At the r²SCAN+D3(BJ) level, the (11-20) surface of La3ZnN (R-3c) (14.1 Å film) shows a calculated band gap of 0.00 eV.
According to r²SCAN+rVV10, the tetragonal LaRhPtAl2 (100) surface (P4/nmm) (t_film = 8.7 Å) has a density of states within about 0.2 eV of the Fermi level of 0.662 states/eV per atom.
According to PBEsol+DMFT, orthorhombic CrPd5Au6 (Immm) (remark: not the ground state) has a largest lasting moment of a d shell in the paramagnet of 4.461 μB and a largest instantaneous moment of a d shell of 4.526 μB.
According to DFT-PBEsol, a neutral V-on-Sb antisite (next to 10 Ti) in Ti10VSb5 (C2) (32-atom cell) has a density of states within about 0.4 eV of the Fermi level of 1.040 states/eV per atom.